Calculated properties

ZnAl2Te4 (I-4) | r2SCAN+rVV10 | volume 30.6 Å³ per atom